According to SCAN, K<sub>2</sub>HOBr (space group P2<sub>1</sub>/m) has a computed smallest direct gap of 4.208 eV.
At the HSE06 level, the (10-11) surface of omega-phase Ti (t<sub>film</sub> = 11.4 Å) shows a computed band gap of 0.00 eV. In the lab, bulk Ti (P63/mmc) shows a band gap of 0 eV (a metal, no gap).